Simulation summary

At the RPBE//rev-vdW-DF2 level, the reaction Ir(acac)(CO)2* → Ir(acac)(CO)* + CO* on Si-terminated IrSi(011) (axes b < a < c) precovered with 6.4 Cl per nm² (1.57 nm² cell, acac: acetylacetonate) (remark: the surface itself rearranges; the layer rearranges into a higher form than its reference, and a lower one may exist) shows a transition-state level on the energy profile, with the gas-phase reactant as zero of 2.11 eV and a change in transition-state energy from the clean surface, with both energies relative to the gas of 2.69 eV.

According to r2SCAN on HSE06 geometries, an iridium-on-silicon substitution (Ir(Si)) in α-quartz silicon(IV) oxide (charge +2, spin 1/2, about C2 symmetry, nucleus: O with 1 Si at 1.74 Å and 1 Ir at 1.80 Å, 1.8 Å from the atom with the most spin, mean of 2 alike) (remark: in a test radical the isotropic part was over 25% off the all-electron value) has an isotropic hyperfine parameter a for ¹⁷O of -17.2 MHz and an axial component of the ¹⁷O hyperfine tensor, (A∥ − A_iso)/2 of -25.8 MHz.